Computed values

Co6AgCu (space group C2/m), Fe_Co defect (next to 2 Ag, 8 Co and 2 Cu), 1/24 substitution by DFT-PBEsol -> a-axis length 7.975 Å, lattice parameter b 3.556 Å, cell length c 7.159 Å, ⟨d⟩ from the doped site to its 12 NNs 2.531 Å, ΔV_atom/V_atom 0.204 %
Mg4Ga2BiSbN8 (space group Pm) by sX-LDA -> theoretical band gap 1.1 eV
VMnFeCo (110) surface (space group F-43m), thickness t = 4.0 Å by DFT-r2SCAN (remark: doubtful) -> theoretical band gap 0.0 eV
1T-vanadium(IV) selenide by rVV10 -> D(E) averaged from about 0.4 eV below to about 0.4 eV above EF 0.702 states/eV per atom, spin polarization P close to the Fermi level 28.43 %, largest local magnetic moment (spin contribution) 0.842 Bohr magnetons
Y2Au2Pb, (100)-oriented film, ~8 Å thick, outermost Au replaced by Ag by DFT-r2SCAN -> theoretical band gap 0.0 eV
Sr5Sn3 (space group Fmmm), Sb substituting for Sn (8-fold site), 1 in 12 by DFT-PBEsol -> theoretical occupied-unoccupied gap 0.000 eV
HfRhCuZn (space group F-43m), Nb_Hf defect, 1/8 substitution by DFT-r2SCAN -> a-axis length 6.201 Å, ⟨d⟩ from the doped site to its 8 NNs 2.637 Å, ΔV_atom/V_atom -0.556 %
L12 TaCo3 (space group Pm-3m) by DFT-PBEsol -> D(E) averaged from about 0.4 eV below to about 0.4 eV above EF 1.089 states/eV per atom
Ca3Cu4Ga4 (space group I-43m), Zn_Cu defect, 1/16 substitution by DFT-PBEsol -> energy of substitution 0.0 eV
ZrCoHg (space group P-62m) by DFT-HSE06 (remark: doubtful) -> cell volume per atom 18 A^3/atom
RuIr2Co2, (0001) film, about 10 Å thick (on the ordered crystal's own axes), with Cu for the outermost Ir by PBEsol+SOC -> theoretical band gap 0.0 eV
SrMnTeO6 (11-20) surface (space group P312), thickness t = 7.6 Å by PET-OMat-S (machine-learned potential) -> specific surface energy 1.1 J/m²